Calculated properties

Experiment gives YTiO3 (Pnma) a band gap of 1.0 eV (orthorhombic perovskite, Mott gap). Within HSEsol, perovskite YTiO3 (Pnma) is found to have a theoretical lowest direct bandgap of 1.98 eV.